PET-OMat-S (machine-learned potential) gives Hf2ZrTi6CN2 (Cm) a transverse sound velocity vt of the polycrystalline aggregate of 3.155 km/s and an elastic Debye temperature θD of 421.8 K. HSE03 predicts that Ga6N2P3As (P3m1) has a calculated band gap of 0.00 eV. PBEsol predicts that Cu2Ni2AsP (P4mm, tetragonal) has a cell volume per atom of 12.4 Å^3/atom. PBEsol gives CsCd4As3 (cesium cadmium arsenide) (P4/mmm, tetragonal) a ΔHf of -0.22 eV atom⁻¹. rigid-ion Morse (force field) predicts that ordered Sn0.25Si0.75O2 (Cmmm, orthorhombic) has a cell volume per atom of 9.2 Å^3/atom. PET-MAD-S 1.6 (machine-learned potential) gives Mo2RuIr5Al4 intermetallic (I4/mmm, tetragonal) (-0.8% uniaxial strain along [100]) a lowest ω_opt(Γ) (< 0 if imaginary) of -110.6 cm^-1. MACE-MPA-0 (machine-learned potential) gives ZnInGaS4 (zinc indium gallium sulfide) (I-4, tetragonal) a single-crystal elastic constant C44 of 30.13 GPa, a highest Gamma-point phonon wavenumber of the calculated cell of 321.3 cm^-1, an isotropic Poisson ratio (VRH) of 0.268, a longitudinal sound velocity vl (polycrystalline) of 4.396 km/s, a transverse sound velocity vt of the polycrystalline aggregate of 2.476 km/s and an elastic Debye temperature θD of 287.0 K. PBEsol gives ordered Ta0.5Nb0.5 (P2_1/m, monoclinic) (remark: without LO-TO splitting) a highest phonon wavenumber at q = 0 (without LO–TO splitting) of 199 cm^-1.